First-principles data

| compound | symmetry | functional | calculated density [g/cc] | atomization energy per atom [eV per atom] | total DOS at the Fermi energy [per eV per atom] |
|---|---|---|---|---|---|
| ThPtSn | Pnma, No. 62 | r2SCAN meta-GGA | 12.90 | 6.01 | 0.357 |